Computed values

beta-silicon nitride in No. 176, defect pair of aluminum at the silicon position and oxygen at an interstitial site, in its lowest form at each charge by HSE06 hybrid DFT (remark: not checked against measurements) → transition level above valence band (+1/0) 0.06 eV, pressure coefficient of the transition level's height above the valence band (+1/0) -3 meV/GPa, pressure coefficient of the transition level's depth below the conduction band (+1/0) 17 meV/GPa
monoclinic hafnium oxide, tantalum at an interstitial site by HSE06 hybrid DFT (remark: a lower state may be missing; spin-orbit coupling matters here, and is left out; less sure for a partly filled d or f shell; the host's gap may be too narrow; this method missed its lab check) → transition level above valence band (+4/+3) 3.05 eV, transition level below conduction band (+4/+3) 2.63 eV, transition level above valence band (+3/+2) 3.35 eV, transition level below conduction band (+3/+2) 2.34 eV, transition level above valence band (+2/+1) 4.11 eV, transition level below conduction band (+2/+1) 1.58 eV